TaVSe₅ (C2/m); PBE; mean distance from the Se site to its first shell of neighbours 2.407 Å